{"formula": "CaCuSbTe3", "sg": "P21/m, #11", "xc": "DFT-PBEsol", "remark": "doubtful", "directionally averaged hole effective mass (harmonic mean) [m_0]": 0.614}